Computed values

AlWVTi (space group F-43m) was studied in r²SCAN, where its first-neighbor distance r(Ti–Al) equals 2.70 angstrom, its first-neighbor distance r(Ti–W) equals 2.70 angstrom and its first-neighbor distance r(V–W) equals 2.70 angstrom. Am2NpO6 (space group P-3m1) was studied in r2SCAN+U, where its first-neighbor distance r(Np–O) equals 2.32 angstrom and its first-neighbor distance r(Am–O) equals 2.33 angstrom. BaMnO3 (space group P-6m2) was studied in r2SCAN+U, where its first-neighbor distance r(Mn–O) equals 1.89 angstrom and its first-neighbor distance r(Ba–O) equals 2.83 angstrom. Within r²SCAN, TlEuMo2O8 (space group Pbcn) is found to have a first-neighbor distance r(Mo–O) of 1.73 angstrom, a first-neighbor distance r(Eu–O) of 2.34 angstrom and a first-neighbor distance r(Tl–O) of 2.78 angstrom. K3Sm2AcTe6 (space group C2/m) was studied in r2SCAN+rVV10, where its first-neighbor distance r(Sm–Te) equals 3.16 angstrom, its first-neighbor distance r(Ac–Te) equals 3.30 angstrom and its first-neighbor distance r(K–Te) equals 3.43 angstrom. Within r2SCAN+rVV10, C13H11FO4 (space group P-1) is found to have a first-neighbor distance r(C–H) of 1.08 angstrom, a first-neighbor distance r(C–O) of 1.21 angstrom, a minimum C–C interatomic distance of 1.35 angstrom and a first-neighbor distance r(C–F) of 1.35 angstrom. Within r²SCAN, SnSc4SbN (space group Cmcm) is found to have a first-neighbor distance r(Sc–N) of 2.18 angstrom, a first-neighbor distance r(Sc–Sn) of 2.98 angstrom and a first-neighbor distance r(Sc–Sb) of 2.99 angstrom. UYSr2O6 (space group P2_1/c) was studied in r2SCAN+U, where its first-neighbor distance r(U–O) equals 2.15 angstrom, its first-neighbor distance r(Y–O) equals 2.26 angstrom and its first-neighbor distance r(Sr–O) equals 2.50 angstrom. Within r2SCAN+rVV10, Tl2PbSiTe4 (space group I-42m) is found to have a first-neighbor distance r(Si–Te) of 2.55 angstrom, a first-neighbor distance r(Pb–Te) of 3.13 angstrom and a first-neighbor distance r(Tl–Te) of 3.41 angstrom. Within r²SCAN, Sn3Pd12Te (space group P4/mmm) is found to have a minimum Pd–Pd interatomic distance of 2.81 angstrom, a first-neighbor distance r(Pd–Sn) of 2.82 angstrom and a first-neighbor distance r(Pd–Te) of 2.84 angstrom. Within r²SCAN, AlZnCe3S7 (space group P6_3) is found to have a first-neighbor distance r(Al–S) of 2.23 angstrom, a first-neighbor distance r(Zn–S) of 2.24 angstrom and a first-neighbor distance r(Ce–S) of 2.84 angstrom. Within r2SCAN+rVV10, BiSnGa (space group I4mm) is found to have a first-neighbor distance r(Ga–Sn) of 3.00 angstrom and a first-neighbor distance r(Ga–Bi) of 3.13 angstrom.